Simulation summary

We ran r²SCAN on Ru$_3$VSc$_2$ (space group P6$_3$/mmc) and found that its ΔE$_f$ is -0.46 eV/atom.
When Pt$_3$NiH$_2$ (space group P$\bar{3}$m1) is calculated with r²SCAN, the ΔE$_f$ is -0.01 eV/atom.
We ran r²SCAN on Sr2FeTiO6 (space group Fm-3m) and found that its ΔE$_f$ is -2.84 eV/atom.
When WTa (space group Cmmm) is calculated with r²SCAN, the ΔE$_f$ is -0.11 eV/atom.
We ran r²SCAN on Ti$_2$HfO (space group Cmmm) and found that its ΔE$_f$ is -1.55 eV/atom.
We ran r2SCAN+rVV10 on Ag$_3$PTe$_4$ (space group Pmn2$_1$) and found that its ΔE$_f$ is 0.04 eV/atom.
When lithium gallium oxide (LiGaO$_2$) (space group Pmc2$_1$) is calculated with HSE, the ΔE$_f$ is -2.11 eV/atom.
When VZrGe (space group I4/mmm) is calculated with r²SCAN, the ΔE$_f$ is -0.76 eV/atom.
When LiNbO3-type zinc metagermanate is calculated with r²SCAN, the ΔE$_f$ is -1.69 eV/atom.
We ran r2SCAN+rVV10 on AlNOF$_4$ (space group P2$_1$) and found that its ΔE$_f$ is -2.47 eV/atom.
We ran r²SCAN on Ga$_5$Co$_6$Fe (space group Cmmm) and found that its ΔE$_f$ is -0.19 eV/atom.
When Ta$_5$HfN$_3$ (space group Cm) is calculated with r²SCAN, the ΔE$_f$ is -1.11 eV/atom.
We ran r²SCAN on Sn$_2$Na$_2$Rb$_2$Sb$_2$BrCl (space group R3m) and found that its ΔE$_f$ is -1.01 eV/atom.
When BaW6Br11Cl3 (space group R3) is calculated with r²SCAN, the ΔE$_f$ is -0.95 eV/atom.
When Li$_2$Na$_4$GeSbS$_2$ (space group I4/mmm) is calculated with vdW-DF3-opt2, the ΔE$_f$ is -0.78 eV/atom.
We ran GGA-PBEsol on HfTiMoC3 (space group R-3m) and found that its ΔE$_f$ is -0.66 eV/atom.
We ran r2SCAN+rVV10 on Bi$_3$Tl (space group Pm$\bar{3}$m) and found that its ΔE$_f$ is 0.12 eV/atom.
We ran GGA-PBEsol on TaGeSb (space group P4/nmm) and found that its ΔE$_f$ is -0.27 eV/atom.
When SnCdCs$_2$Se$_4$ (space group C2/c) is calculated with r2SCAN+rVV10, the ΔE$_f$ is -1.03 eV/atom.
When Bi$_2$AlCaLi (space group P3m1) is calculated with HSE, the ΔE$_f$ is -0.53 eV/atom.
When Pb4La4Ti7O24 (space group P1) is calculated with r2SCANh, the ΔE$_f$ is -3.09 eV/atom.
When zinc perrhenate (ZnRe$_2$O$_8$) (space group P$\bar{3}$m1) is calculated with optB86b-vdW, the ΔE$_f$ is -1.69 eV/atom.
When Mg2TiTaWN5 (space group P63mc) is calculated with r²SCAN, the ΔE$_f$ is -1.29 eV/atom.
When GeSiN$_2$ (space group P3m1) is calculated with r2SCAN+rVV10, the ΔE$_f$ is -0.38 eV/atom.